Computed values

## Sc5CoGa4 (P4/mmm), (110) surface, 4.5 Å film
GGA-PBEsol results
surface energy: 1.4 J/m2